compound  space group  system  theory  result
3R graphite (carbon)  -  -3.6% biaxial strain in the (0001) plane, other dimensions held  GFN1-xTB (tight binding)  strain energy 115.4 meV per atom; mean in-plane stress (negative in compression) -65.32 GPa
orthorhombic NiPt₂Zn  #65  -  DFT (PBEsol)  atomic volume 13.3 Å^3/atom